Calculated properties

HISS predicts that N at the O position in m-hafnium(IV) oxide (on the O site with 3 Hf neighbours at a mean 2.08 Å, net spin 1 μB at charge 0 and 0 μB at charge -1, in a metastable form at charge -1) (remark: one charge is never the lowest (negative U); such barriers missed their lab check, and real ones can be far lower) has an Eb,n (classical, CC diagram, q = 0 before capture) of 1.30 eV and a Marcus barrier height for electron trapping at the defect with charge 0 of 1.16 eV. DD-r2SCAN gives Sb at the Si position in beta-trisilicon tetranitride (net spin 1 μB at charge 0 and 0 μB at charge -1, in a metastable form at charge 0) (remark: it has rearranged away from the named sites; one charge is never the lowest (negative U); from an extrapolated curve; such barriers missed their lab check, and real ones can be far lower) a classical hole capture barrier at charge -1 from the configuration coordinate diagram of 0.63 eV. DFT-r2SCAN gives H in an interstitial position next to Sn at a substitutional site in diamond cubic elemental silicon (Fd-3m, No. 227) (net spin 1 μB at charge 0 and 0 μB at charge -1) (remark: one charge is never the lowest (negative U); from an extrapolated curve; such barriers missed their lab check, and real ones can be far lower) an Eb,n (classical, CC diagram, q = 0 before capture) of 0.28 eV and a classical hole capture barrier at charge -1 from the configuration coordinate diagram of 0.43 eV.